Calculated properties

anti-CdI2-type tantalum hemicarbide | optB88-vdW | D(E) averaged from about 0.4 eV below to about 0.4 eV above E_F: 0.272 states/eV per atom